Computed values

Calculations on the gas-phase dissociative ionization e⁻ + ZrMeCl3 → ZrMeCl2⁺ + Cl + 2 e⁻ with ωB97M-V//ωB97X-D3(BJ) (remark: not checked against measurements) yield a 0 K thermochemical threshold energy of 12.41 eV.
With PBE0-D3(BJ)//ωB97X-D3(BJ), we obtain for the gas-phase ion-pair formation e⁻ + SbH2Br → SbHBr⁺ + H⁻ + e⁻ (remark: not checked against measurements) a 0 K thermochemical threshold energy of 10.36 eV.
With PBE0-D3(BJ)//ωB97X-D3(BJ), we obtain for the gas-phase ion-pair formation e⁻ + GaH2(NHMe) → GaH(NHMe)⁺ + H⁻ + e⁻ (remark: not checked against measurements) a 0 K thermochemical threshold energy of 9.44 eV.
With r²SCAN-D4//ωB97X-D3(BJ), we obtain for electron ionization of gaseous Sn(SH)₂ with neutral loss of Sn(SH) to leave SH⁺ and 2 free electrons (remark: not checked against measurements) a 0 K thermochemical threshold energy of 13.46 eV.